## non-crystalline InGaZnO4 formed by cooling at 270 kelvin per picosecond, Zn atom (bonded to 5 O at 1.98 to 2.43 Å), defect-free, quenched sample 8
HSE06 on r²SCAN geometries results
remark: such values missed their lab check; a learned potential made the glass
⁶⁷Zn quadrupole coupling C_Q (eQV_zz/h): 21.4 MHz

## amorphous In-Ga-Zn oxide (In:Ga:Zn = 4:1:1), O atom (bonded to 3 In; 3.96 Å from the defect) at an O vacancy holding one H (charge -1; as H on metal; the missing O was bonded to 2 In and 2 Ga; nearest metals Ga at 1.8 Å, Ga at 2.2 Å, In at 2.3 Å, In at 2.3 Å and Ga at 3.4 Å)
HSE06 on r²SCAN geometries results
remark: such values missed their lab check; a learned potential made the glass; the structure isn't a minimum in HSE06; it may ionize in a larger cell; metals trap two of the electrons, and in HSE06 such forms are almost never as stable as charge +1
oxygen-17 quadrupolar coupling C_Q: 5.83 MHz

## hydroxylated monoclinic HfO2(001), with 7.6 bridging OH per nm², reaction O-H* + AlMe2(OiPr) → O-AlMe(OiPr)* + CH4 (first ligand exchange), 1.06 nm² cell
HSE06-D3(BJ)//r²SCAN+rVV10 results
remark: r2SCAN+rVV10 missed its lab check on barriers
E_act (adsorbed reactants → TS): 0.82 eV
barrier height measured from the separated reactants: -2.12 eV
back-reaction barrier from the surface-bound products: 0.86 eV

## hydroxylated w-ZnO(0001) with a bridging OH coverage of 5.6 nm⁻², surface Zn atom (bonded to 4 O; 1.3 Å below the adsorbate-free surface's top heavy atom; one of 2 alike) beside the adsorbed product of the step O-ZnEt* + O3 → O-Zn(OOOEt)* (earlier: ZnEt2 binds at O-H and loses Et as C2H6), coverage 0.92 per nm²
HSE06 ΔSCF on r²SCAN+rVV10 geometries results
remark: its lab check passed, but had no case like this; the slab has an unscreened polarization field; the slab's own field lowers the top's lines by roughly 0.2 eV against the substrate's; its calibration, in a metal, may not carry over; the product may have lower forms
BE(Zn 2p3/2) relative to E_vac of the surface prior to adsorption (single-line experimental calibration): 1024.54 eV

## the reaction CoCl2(g) → Co(s) + Cl2(g)
r²SCAN+rVV10//rev-vdW-DF2 results
remark: this method missed its lab check, putting depositions too far uphill
electronic reaction energy ΔEr: 1.02 eV
Gibbs reaction energy at 200 °C, all gases at 1 bar each: 1.23 eV
Gibbs reaction energy at 300 °C, all gases at 1 bar each: 1.28 eV
Gibbs reaction energy at 400 °C, all gases at 1 bar each: 1.32 eV

## interstitial H near the GeO2/Ge(001) interface, 0.8 Å into the amorphous GeO2 from interface 1, bonded to 1 O at charge +1, bonded to 1 O at charge -1
HISS results
remark: one site in one model; one charge is only metastable; the H stays a proton, with its electrons on the stack's own atoms; the same calculation in HSE06 missed its lab check
Et − Ev (+1/0), Ge: 1.21 eV

## clean (111) surface of aluminum, recoil ejection of Al from the surface, kick along the outward normal to the Al atom, which has 9 Al-Al bonds to the surface and is outermost, 0.83 nm² cell at 0 K
r2SCAN results
remark: this method missed its lab check on differences between elements' cohesive energies
rigid dissociation energy for loss of neutral Al (no atoms relaxed): 4.20 eV

## wurtzite Al0.75Sc0.25N alloyed with Y at 16.7% of the cation sites, (0001) film at 0% biaxial strain, one quasi-random Al28Sc12Y8N48 cell
r²SCAN+rVV10 results
effective coordination number of Al: 3.9
d_mean(Al), bond length: 1.917 Å
effective coordination number of Y: 4.1
d_mean(Y), bond length: 2.218 Å
effective coordination number of Sc: 4.0
d_mean(Sc), bond length: 2.096 Å